{"formula": "Lu₃NbO₇", "sg": "Cmcm, #63", "xc": "PBE", "directionally averaged hole effective mass (harmonic mean) [m_0]": 2.144}